First-principles data

amorphous InGaZnO4, Ga atom (bonded to 4 O; 3.57 Å from the defect) at an O vacancy (charge +2; the missing O was bonded to 2 In and 1 Ga; nearest metals In at 2.3 Å, In at 2.5 Å, Ga at 3.0 Å, In at 3.2 Å and Ga at 3.4 Å); HSE06 on r2SCAN geometries (remark: such values missed their lab check; a learned potential made the glass); quadrupole coupling C_Q of ⁷¹Ga: 14.8 MHz